Task: estimate the PBEsol result for Sn2PbTe3 in P6322 (remark: doubtful: the cell and its end members may not have kept one structure).
Answer: E_mix (ref. PbTe and SnTe, both P63/mmc) 4.075 meV per atom